Simulation summary

According to ωB97X-V, the product complex of Mo(N(CH3)2)4 + Si2H6 → Mo(N(CH3)2)3(SiH3) + SiH3N(CH3)2 (gas-phase silylation) (in the singlet electronic state) has a r(N–Si) for the extra bond linking the two reactants of 2.03 Å, a N-Si MBO (additional reactant–reactant bond) of 0.55 and a sum of Hirshfeld atomic charges Σq over the fragment from reactant 1 of 0.38 e.